DFT results

PBE+D3(BJ) predicts that HfZrSn2S8 [Pm, #6] has a calculated band gap of 0.84 eV.

DFT (r2SCAN) predicts that a (110)-oriented YHg surface [Pm-3m, #221] (10.4 Å film) has a work function of 3.60 eV.

DFT-PBE predicts that a (110)-oriented FeAl surface [Pm-3m, #221] (10.2 Å film) has a surface energy of 1.94 J/m2.

DFT-PBE gives a (11-20)-oriented PdNiIn3 surface [P3m1, #156] (8.9 Å film) a density of states within about 0.2 eV of the Fermi level of 0.439 states/eV per atom.

SCAN predicts that Ga3FeO6 [R3, #146] (remark: doubtful: it includes the strain energy of another functional's geometry) has an energy of mixing from Fe2O3 and Ga2O3 in the R-3c structure of -71.82 meV/atom.

DFT (r2SCAN) predicts that a (100)-oriented stannite Cu2CdGeSe4 surface (8.6 Å film) has an ionization potential of 5.68 eV.

DFT (r2SCAN) predicts that nitrogen at the germanium position (N(Ge)) in ordered Si0.5Ge0.5 [P-6m2, #187] (under +0.8% of biaxial strain in the (0001) plane, 1 in 18) has a largest spin moment on one atom of 0.189 μB.

B3LYP predicts that nitrogen at the oxygen position (N(O)) in normal spinel Zn2SnO4 (12.5% N) has a calculated gap between filled and empty levels of 0.000 eV, a net spin moment of the cell of 1 μB and a largest spin moment on one atom of 0.569 μB.

DFT-PBE gives a (001)-oriented W4GaS8 surface [F-43m, #216] (14.7 Å film) a mean distance to the nearest neighbour of 2.338 Å, a distance between the film's outermost nuclei of 12.58 Å and a shortest distance between two atoms of 2.293 Å.

DFT-PBEsol gives Se substituting for I (2-fold site) in TlAg2I3 [Cmcm] (1 in 12) a net spin moment of the cell of 1 μB and a largest spin moment on one atom of 0.252 μB.

DFT (r2SCAN) gives the (11-20) surface of SnGeSTe [R3m] (6.2 Å film) a calculated band gap of 0.46 eV.

HSE06@PBE predicts that MgZnSi2O6 [Cm, #8] has a calculated band gap of 5.27 eV.

DFT-PBEsol predicts that NaCoCl3 [Cmcm] has a calculated widest gap near the Fermi level of 0.324 eV and a calculated gap between filled and empty levels of 0.000 eV.

PBE+D3 gives a (010)-oriented CuZnS2 surface [Pmc21, #26] (19.5 Å film) a work function of 5.65 eV.

DFT-PBE predicts that cadmium at the mercury position (Cd(Hg)) (site 3 of 6) in ordered HgS0.5Se0.5 [P3m1, #156] (1 in 18) (remark: doubtful: it includes the strain energy of another functional's geometry) has a substitution energy of -0.98 eV.

DFT (LDA) predicts that the (311) surface of Na2Te [Fm-3m] (8.7 Å film) has a calculated smallest direct gap of 1.456 eV.